We ran DFT (r2SCAN) on ordered Sc0.5In0.25Ga0.25N (Amm2, #38) (uniaxial strain ε = -3.6% along [100]) and found that its distance from nitrogen to the furthest atom in its first coordination sphere is 2.163 Å and its ⟨ε_⊥⟩ is 1.064 %.
We ran DFT (r2SCAN) on AlBN2 (Pmn2_1, #31) (at 16 GPa) and found that its distance from nitrogen to the furthest atom in its first coordination sphere is 1.842 Å and its relative change in volume ΔV/V_0 is -5.426 %.
We ran DFT (r2SCAN) on ordered In1.5Ga0.5NAs (Cm, #8) (-0.5% (010) biaxial strain) and found that its distance from nitrogen to the furthest atom in its first coordination sphere is 2.262 Å and its out-of-plane strain normal to (010) is 0.348 %.
When InB3N4 (Cm, #8) (-1% (001) biaxial strain) is calculated with DFT (r2SCAN), the distance from nitrogen to the furthest atom in its first coordination sphere is 1.596 Å and the out-of-plane strain normal to (001) is 0.794 %.
When GaAl2N3 (Imm2) (at 5 GPa) is calculated with DFT (r2SCAN), the distance from nitrogen to the furthest atom in its first coordination sphere is 1.942 Å and the relative change in volume ΔV/V_0 is -2.293 %.
When Hf2ZrTi3N6 (C2/m) (at 9 GPa) is calculated with DFT (r2SCAN), the distance from nitrogen to the furthest atom in its first coordination sphere is 2.236 Å and the relative change in volume ΔV/V_0 is -3.054 %.
We ran r2SCAN+D3(BJ) on NSe2O (P-1, #2) (at 2 GPa) and found that its distance from nitrogen to the furthest atom in its first coordination sphere is 1.813 Å and its relative change in volume ΔV/V_0 is -9.739 %.
When Hf2ZrN (Cmmm) (-1.2% uniaxial strain along [010]) is calculated with DFT (r2SCAN), the distance from nitrogen to the furthest atom in its first coordination sphere is 2.441 Å and the ⟨ε_⊥⟩ is 0.293 %.
When ordered In0.25Al0.75N (Amm2, #38) (-1.5% (001) biaxial strain) is calculated with DFT (r2SCAN), the distance from nitrogen to the furthest atom in its first coordination sphere is 2.101 Å and the out-of-plane strain normal to (001) is 1.641 %.
When CdN6 (C2, #5) (uniaxial strain ε = -2.4% along [100]) is calculated with DFT (r2SCAN), the distance from nitrogen to the furthest atom in its first coordination sphere is 1.202 Å and the ⟨ε_⊥⟩ is 0.353 %.
We ran DFT (r2SCAN) on PNO (Cc) (+1.5% biaxial strain in the (001) plane) and found that its distance from nitrogen to the furthest atom in its first coordination sphere is 1.555 Å and its out-of-plane strain normal to (001) is -0.894 %.
When ordered Ga0.5Al0.5N (Cm, #8) (uniaxial strain ε = +2.25% along [100]) is calculated with DFT (r2SCAN), the distance from nitrogen to the furthest atom in its first coordination sphere is 1.968 Å and the ⟨ε_⊥⟩ is -0.535 %.
We ran hybrid DFT (HSE06) on Al2InB2N5 (Imm2, #44) (uniaxial strain ε = -3% along [001]) and found that its distance from nitrogen to the furthest atom in its first coordination sphere is 2.079 Å and its ⟨ε_⊥⟩ is 1.005 %.
When HfSc2N (Immm, #71) (-2.4% (001) biaxial strain) is calculated with DFT (r2SCAN), the distance from nitrogen to the furthest atom in its first coordination sphere is 2.233 Å and the out-of-plane strain normal to (001) is 1.503 %.
When boron nitride (Fmm2, #42) (at 2 GPa) is calculated with r2SCAN+rVV10, the distance from nitrogen to the furthest atom in its first coordination sphere is 1.442 Å and the relative change in volume ΔV/V_0 is -4.196 %.
We ran DFT (r2SCAN) on GaMg2PN4 (Pmn2_1, #31) (+0.8% (001) biaxial strain) and found that its distance from nitrogen to the furthest atom in its first coordination sphere is 1.684 Å and its out-of-plane strain normal to (001) is -0.466 %.
We ran DFT (r2SCAN) on Ga2NSb (Pmc21) (at 8 GPa) and found that its distance from nitrogen to the furthest atom in its first coordination sphere is 2.023 Å and its relative change in volume ΔV/V_0 is -7.285 %.
When Al2Ga4N4SbP (Cm, #8) (+3% (100) biaxial strain) is calculated with DFT (r2SCAN), the distance from nitrogen to the furthest atom in its first coordination sphere is 2.117 Å and the out-of-plane strain normal to (100) is -1.402 %.
We ran DFT (r2SCAN) on baddeleyite-type NbNO (+1.5% (010) biaxial strain) and found that its distance from nitrogen to the furthest atom in its first coordination sphere is 2.239 Å and its out-of-plane strain normal to (010) is -0.952 %.